r2SCAN predicts that the (0001) face of rhombohedral In$_2$Rh$_3$S$_2$ (space group R$\bar{3}$m) (S termination above Rh$_3$In) has a workfunction of 5.49 eV.

r2SCAN gives the (100) face of half-Heusler SnPtMn (space group F$\bar{4}$3m) (half a layer of Pt termination above MnSn) a workfunction of 4.49 eV.

r2SCAN predicts that the (100) face of tetragonal Al$_4$Ga$_2$PtLa (space group P4/mmm) (LaPtAl$_2$ termination above Ga$_2$Al$_2$) has a workfunction of 4.01 eV.

r2SCAN predicts that the (110) face of cubic Zn$_3$Sc$_3$O (space group Fd$\bar{3}$m) (Zn termination above 2 Sc) has a workfunction of 3.34 eV.

r2SCAN gives the (0001) surface of RuB (space group P-6m2) (ending in B over Ru) a workfunction of 4.11 eV.

r2SCAN predicts that the (110) face of orthorhombic AgCaO$_2$ (space group Cmme) (half a layer of CaAg termination above 2 O) has a workfunction of 2.74 eV.

r2SCAN gives the (0001) surface of Al2Ti5N3 (space group R-3m) (ending in Al over Ti, N and Ti) a workfunction of 4.11 eV.

r2SCAN gives the (100) face of orthorhombic Ru$_2$Si$_3$ (Si termination above 2 Ru) a workfunction of 4.81 eV.

r2SCAN gives the (100) face of B2 RhFe (space group Pm$\bar{3}$m) (Rh termination above Fe) a workfunction of 4.25 eV.

r2SCAN predicts that the (01$\bar{1}$1) face of trigonal Ti$_2$RhSr$_3$O$_9$ (space group P$\bar{3}$m1) (Sr$_3$O$_3$ termination above RhTi$_2$O$_6$) has a workfunction of 3.08 eV.

r2SCAN predicts that the (001) surface of Fe2MnGe (space group P4/mmm) (ending in 2 Fe over MnGe) has a workfunction of 4.64 eV.

r2SCAN predicts that the (101) face of tetragonal CoFeSrGe$_2$ (space group I$\bar{4}$m2) (half a layer of Sr termination above Fe) has a workfunction of 2.50 eV.